First-principles data

hexagonal Ge₂Bi₂Te₅, -0.5% biaxial strain in the (0001) plane
functional: r²SCAN+rVV10
cell volume per atom: 31.0 Å³ per atom

Al1 Ga2 P3 (Imm2)
functional: DFT (PBE)
cell volume per atom: 21.2 Å³ per atom

Ta4WMo3N8 (C2/m), +2.25% biaxial strain in the (010) plane
functional: r2SCAN meta-GGA
cell volume per atom: 10.7 Å³ per atom

Co4 Ge1 Si3 (P2₁), at 5 GPa
functional: SevenNet-0 (machine-learned potential)
cell volume per atom: 11.0 Å³ per atom

Cl6 Cs5 Rb1 (P2/m)
functional: WC
cell volume per atom: 32.6 Å³ per atom

Cs1 Hf2 O6 Sc1 (Amm2)
functional: r2SCAN meta-GGA
cell volume per atom: 14.2 Å³ per atom

As1 Na1 (P4/mmm)
functional: DFT (PBEsol)
cell volume per atom: 19.7 Å³ per atom

N4 Nb1 Ti2 V1 (Pmmm), -3% biaxial strain in the (001) plane
functional: PET-OMAD-S (machine-learned potential)
cell volume per atom: 9.1 Å³ per atom

Hf1 O8 Si1 Sn1 Zr1 (Pmmm)
functional: MACE-MPA-0 (machine-learned potential)
cell volume per atom: 11.7 Å³ per atom

Ba3ZnP2O (P4/mmm)
functional: DFT (PBE)
cell volume per atom: 31.8 Å³ per atom

Ca1 O9 Sn3 Sr2 (P4/mmm), at 4.5 GPa
functional: rigid-ion Morse (force field)
cell volume per atom: 12.9 Å³ per atom

Al3 B1 Sb4 (P4̄3m), -3% uniaxial strain along [001]
functional: SevenNet-0 (machine-learned potential)
cell volume per atom: 26.5 Å³ per atom